Ba3Co2O5I2 (I4/mmm) by a learned potential, harmonic, on a structure that the potential relaxed and DFT didn't => wavenumber of the lowest-lying q = 0 optical phonon computed with an ML potential (negative for an unstable mode) 12 cm^-1, MLIP highest zone-center phonon frequency without the non-analytical correction 570 cm^-1, lowest vibrational wavenumber among modes that double the unit cell (machine-learned force field, negative when imaginary) -483 cm^-1, imaginary soft-mode frequency from an ML potential (most negative value, 0 if none) -483 cm^-1, highest phonon frequency from a machine-learned interatomic potential 596 cm^-1
MgPtSi (Pnma) by PET-MAD, harmonic (on a structure that the potential relaxed and DFT didn't) => wavenumber of the lowest-lying q = 0 optical phonon computed with an ML potential (negative for an unstable mode) 45 cm^-1, MLIP highest zone-center phonon frequency without the non-analytical correction 376 cm^-1, lowest vibrational wavenumber among modes that double the unit cell (machine-learned force field, negative when imaginary) 38 cm^-1, imaginary soft-mode frequency from an ML potential (most negative value, 0 if none) 0 cm^-1, highest phonon frequency from a machine-learned interatomic potential 382 cm^-1, MLIP-predicted mean phonon wavenumber 200 cm^-1
Na5Pu3O12 (R-3), element: Na by PET-OMat, harmonic (on a structure that the potential relaxed and DFT didn't) => wavenumber of the lowest-lying q = 0 optical phonon computed with an ML potential (negative for an unstable mode) -30 cm^-1, MLIP highest zone-center phonon frequency without the non-analytical correction 751 cm^-1, lowest vibrational wavenumber among modes that double the unit cell (machine-learned force field, negative when imaginary) -42 cm^-1, imaginary soft-mode frequency from an ML potential (most negative value, 0 if none) -42 cm^-1, highest phonon frequency from a machine-learned interatomic potential 808 cm^-1
AgFeOBr2 (P21/c) by a learned potential, harmonic, on a structure that the potential relaxed and DFT didn't => wavenumber of the lowest-lying q = 0 optical phonon computed with an ML potential (negative for an unstable mode) 17 cm^-1, MLIP highest zone-center phonon frequency without the non-analytical correction 807 cm^-1, lowest vibrational wavenumber among modes that double the unit cell (machine-learned force field, negative when imaginary) 10 cm^-1, imaginary soft-mode frequency from an ML potential (most negative value, 0 if none) 0 cm^-1, highest phonon frequency from a machine-learned interatomic potential 807 cm^-1, MLIP-predicted mean phonon wavenumber 188 cm^-1
Rb8Mn4F19 (Pm-3m) by a learned potential, harmonic, on a structure that the potential relaxed and DFT didn't => wavenumber of the lowest-lying q = 0 optical phonon computed with an ML potential (negative for an unstable mode) -60 cm^-1, MLIP highest zone-center phonon frequency without the non-analytical correction 585 cm^-1, lowest vibrational wavenumber among modes that double the unit cell (machine-learned force field, negative when imaginary) -63 cm^-1, imaginary soft-mode frequency from an ML potential (most negative value, 0 if none) -63 cm^-1, highest phonon frequency from a machine-learned interatomic potential 616 cm^-1
Cd3GaSb3 (P21/c) by PET-MAD, harmonic, on a structure that the potential relaxed and DFT didn't => wavenumber of the lowest-lying q = 0 optical phonon computed with an ML potential (negative for an unstable mode) 24 cm^-1, MLIP highest zone-center phonon frequency without the non-analytical correction 208 cm^-1, lowest vibrational wavenumber among modes that double the unit cell (machine-learned force field, negative when imaginary) 16 cm^-1, imaginary soft-mode frequency from an ML potential (most negative value, 0 if none) 0 cm^-1, highest phonon frequency from a machine-learned interatomic potential 208 cm^-1, MLIP-predicted mean phonon wavenumber 104 cm^-1
TlInSe2 (I-4m2), element: Tl by a learned potential, harmonic, on a structure that the potential relaxed and DFT didn't => wavenumber of the lowest-lying q = 0 optical phonon computed with an ML potential (negative for an unstable mode) 36 cm^-1, MLIP highest zone-center phonon frequency without the non-analytical correction 219 cm^-1, lowest vibrational wavenumber among modes that double the unit cell (machine-learned force field, negative when imaginary) 22 cm^-1, imaginary soft-mode frequency from an ML potential (most negative value, 0 if none) 0 cm^-1, highest phonon frequency from a machine-learned interatomic potential 249 cm^-1, MLIP-predicted mean phonon wavenumber 106 cm^-1
Tl8Co3Cl14 (C2) by a learned potential, harmonic, on a structure that the potential relaxed and DFT didn't => wavenumber of the lowest-lying q = 0 optical phonon computed with an ML potential (negative for an unstable mode) 15 cm^-1, MLIP highest zone-center phonon frequency without the non-analytical correction 334 cm^-1, lowest vibrational wavenumber among modes that double the unit cell (machine-learned force field, negative when imaginary) 8 cm^-1, imaginary soft-mode frequency from an ML potential (most negative value, 0 if none) 0 cm^-1, highest phonon frequency from a machine-learned interatomic potential 334 cm^-1, MLIP-predicted mean phonon wavenumber 114 cm^-1
Li3Al3Se4S2 (Pna21) by a learned potential, harmonic, on a structure that the potential relaxed and DFT didn't => wavenumber of the lowest-lying q = 0 optical phonon computed with an ML potential (negative for an unstable mode) 37 cm^-1, MLIP highest zone-center phonon frequency without the non-analytical correction 486 cm^-1, lowest vibrational wavenumber among modes that double the unit cell (machine-learned force field, negative when imaginary) 19 cm^-1, imaginary soft-mode frequency from an ML potential (most negative value, 0 if none) 0 cm^-1, highest phonon frequency from a machine-learned interatomic potential 495 cm^-1, MLIP-predicted mean phonon wavenumber 255 cm^-1
Ba7CaNd4Zn24 (Cm) by a learned potential, harmonic, on a structure that the potential relaxed and DFT didn't => wavenumber of the lowest-lying q = 0 optical phonon computed with an ML potential (negative for an unstable mode) 27 cm^-1, MLIP highest zone-center phonon frequency without the non-analytical correction 173 cm^-1, lowest vibrational wavenumber among modes that double the unit cell (machine-learned force field, negative when imaginary) 17 cm^-1, imaginary soft-mode frequency from an ML potential (most negative value, 0 if none) 0 cm^-1, highest phonon frequency from a machine-learned interatomic potential 174 cm^-1, MLIP-predicted mean phonon wavenumber 104 cm^-1
LiCuRu2O6 (Immm), element: Li by PET-OMat, harmonic (on a structure that the potential relaxed and DFT didn't) => wavenumber of the lowest-lying q = 0 optical phonon computed with an ML potential (negative for an unstable mode) -169 cm^-1, MLIP highest zone-center phonon frequency without the non-analytical correction 619 cm^-1, lowest vibrational wavenumber among modes that double the unit cell (machine-learned force field, negative when imaginary) -167 cm^-1, imaginary soft-mode frequency from an ML potential (most negative value, 0 if none) -169 cm^-1, highest phonon frequency from a machine-learned interatomic potential 634 cm^-1
BaReO3Cl3 (Pmn21) by a learned potential, harmonic, on a structure that the potential relaxed and DFT didn't => wavenumber of the lowest-lying q = 0 optical phonon computed with an ML potential (negative for an unstable mode) 36 cm^-1, MLIP highest zone-center phonon frequency without the non-analytical correction 983 cm^-1, lowest vibrational wavenumber among modes that double the unit cell (machine-learned force field, negative when imaginary) 31 cm^-1, imaginary soft-mode frequency from an ML potential (most negative value, 0 if none) 0 cm^-1, highest phonon frequency from a machine-learned interatomic potential 993 cm^-1, MLIP-predicted mean phonon wavenumber 276 cm^-1
W3Re (Pm-3n) by PET-OMat, harmonic (on a structure that the potential relaxed and DFT didn't) => wavenumber of the lowest-lying q = 0 optical phonon computed with an ML potential (negative for an unstable mode) 100 cm^-1, MLIP highest zone-center phonon frequency without the non-analytical correction 243 cm^-1, lowest vibrational wavenumber among modes that double the unit cell (machine-learned force field, negative when imaginary) 71 cm^-1, imaginary soft-mode frequency from an ML potential (most negative value, 0 if none) 0 cm^-1, highest phonon frequency from a machine-learned interatomic potential 247 cm^-1, MLIP-predicted mean phonon wavenumber 139 cm^-1
Pd4SbTe7 (P3m1) by PET-MAD, harmonic (on a structure that the potential relaxed and DFT didn't) => wavenumber of the lowest-lying q = 0 optical phonon computed with an ML potential (negative for an unstable mode) 71 cm^-1, MLIP highest zone-center phonon frequency without the non-analytical correction 184 cm^-1, lowest vibrational wavenumber among modes that double the unit cell (machine-learned force field, negative when imaginary) 38 cm^-1, imaginary soft-mode frequency from an ML potential (most negative value, 0 if none) 0 cm^-1, highest phonon frequency from a machine-learned interatomic potential 184 cm^-1, MLIP-predicted mean phonon wavenumber 113 cm^-1
AcNpO4 (C2/c) by PET-OMat, harmonic (on a structure that the potential relaxed and DFT didn't) => wavenumber of the lowest-lying q = 0 optical phonon computed with an ML potential (negative for an unstable mode) 74 cm^-1, MLIP highest zone-center phonon frequency without the non-analytical correction 630 cm^-1, lowest vibrational wavenumber among modes that double the unit cell (machine-learned force field, negative when imaginary) 48 cm^-1, imaginary soft-mode frequency from an ML potential (most negative value, 0 if none) 0 cm^-1, highest phonon frequency from a machine-learned interatomic potential 630 cm^-1, MLIP-predicted mean phonon wavenumber 264 cm^-1
MoO3 (Ama2) by a learned potential, harmonic, on a structure that the potential relaxed and DFT didn't => wavenumber of the lowest-lying q = 0 optical phonon computed with an ML potential (negative for an unstable mode) 102 cm^-1, MLIP highest zone-center phonon frequency without the non-analytical correction 1022 cm^-1, lowest vibrational wavenumber among modes that double the unit cell (machine-learned force field, negative when imaginary) 47 cm^-1, imaginary soft-mode frequency from an ML potential (most negative value, 0 if none) 0 cm^-1, highest phonon frequency from a machine-learned interatomic potential 1033 cm^-1, MLIP-predicted mean phonon wavenumber 415 cm^-1 [experiment: MoO3 (α, orthorhombic, Pnma): highest zone-centre phonon = 995 cm⁻¹ (powder, Raman-active modes only, Raman scattering)]